Calculated properties

crystal & case & functional & remark & result \\
\hline
polar orthorhombic ZrO$_{2}$ (space group Pca2_1) with 6.25% of the cations replaced by Ca and 6.25% by W & no applied stress, random alloy modelled by one Zr$_{28}$Ca$_{2}$W$_{2}$O$_{64}$ SQS, single-domain, axis convention: 1 the longest axis, 3 parallel to P on the fluorite-referenced branch & LDA & not checked against measurements & d33 -3.8 pm/V; d31 -1.4 pm/V; d32 -2.6 pm/V; d15 -1.9 pm/V; d24 9.9 pm/V; d$_{33}$,f of a substrate-clamped film along the c axis -5.21 pm/V \\
wurtzite Al$_{0.67}$Sc$_{0.33}$N with Mg on 12.5% of the cation sites and compensating vacancies on 4.17% of the N sites & fully relaxed, single Al$_{26}$Sc$_{16}$Mg$_{6}$N$_{46}$ SQS, single domain & PBEsol & the same calculation in r2SCAN+rVV10 missed its lab check & d33 60.2 pm/V; d31 -20.2 pm/V; d15 -2.6 pm/V; d$_{33}$,f of a substrate-clamped film along the c axis 23.85 pm/V \\
w-Al$_{0.67}$Sc$_{0.33}$N with 2.08% As on the anion sublattice & fully relaxed, single Al$_{32}$Sc$_{16}$N$_{47}$As SQS, single domain & LDA & the same calculation in r2SCAN+rVV10 missed its lab check & d33 26.0 pm/V; d31 -9.2 pm/V; d15 -2.8 pm/V; d$_{33}$,f of a substrate-clamped film along the c axis 13.52 pm/V \\
wurtzite Zn0.67Mg0.33O with Sr on 8.33% of the cation sites & stress-free, one quasi-random Zn28Mg16Sr4O48 cell, single domain & HSE06 & the same calculation in r2SCAN+rVV10 missed its lab check & d33 15.9 pm/V; d31 -6.9 pm/V; d15 -10.4 pm/V; d$_{33}$,f of a substrate-clamped film along the c axis 8.41 pm/V \\
polar Pca2₁ HfO$_{2}$ with anion-site N at 9.38% and charge-compensating O vacancies at 4.69% of the O sites & stress-free Hf$_{32}$O$_{55}$N$_{6}$ cell, monodomain, 1 = long axis, 3 = polarization direction with fluorite as the nonpolar reference & r²SCAN & not checked against measurements & d33 0.7 pm/V; d31 -2.5 pm/V; d32 -1.6 pm/V; d15 -0.6 pm/V; d24 8.8 pm/V; d$_{33}$,f of a substrate-clamped film along the c axis -0.47 pm/V \\
polar orthorhombic HfO$_{2}$ whose cation sites are 12.5% Al and 6.25% Si, with 3.12% of the O sites vacant to compensate & no applied stress, random alloy modelled by one Hf$_{26}$Al$_{4}$Si$_{2}$O$_{62}$ SQS, single-domain, axis convention: 1 the longest axis, 3 parallel to P on the fluorite-referenced branch & HSE06 & not checked against measurements; the polar phase is strongly distorted; uncertain, as one strain is very soft & d33 -3.0 pm/V; d31 -5.4 pm/V; d32 -0.9 pm/V; d15 -22.5 pm/V; d24 8.9 pm/V \\
polar orthorhombic Hf$_{0.5}$Zr$_{0.5}$O$_{2}$ whose cation sites are 6.25% Gd and 3.12% Ce, with 1.56% of the O sites vacant to compensate & no applied stress, random alloy modelled by one Zr$_{15}$Hf$_{14}$Gd$_{2}$CeO$_{63}$ SQS, single-domain, axis convention: 1 the longest axis, 3 parallel to P on the fluorite-referenced branch & HSE06 & not checked against measurements & d33 -1.5 pm/V; d31 -3.2 pm/V; d32 -2.2 pm/V; d15 -2.9 pm/V; d24 7.0 pm/V; d$_{33}$,f of a substrate-clamped film along the c axis -3.11 pm/V \\
Pca2₁ Hf$_{0.5}$Zr$_{0.5}$O$_{2}$ with 9.38% Cd on cation sites, compensated by vacancies on 4.69% of O sites & no applied stress, random alloy modelled by one Zr$_{15}$Hf$_{14}$Cd$_{3}$O$_{61}$ SQS, single-domain, axis convention: 1 the longest axis, 3 parallel to P on the fluorite-referenced branch & r²SCAN & not checked against measurements; the polar phase is strongly distorted; a more distorted form of the stress-free polar phase is lower; functionals disagree widely & d33 -2.8 pm/V; d$_{33}$,f of a substrate-clamped film along the c axis -3.32 pm/V \\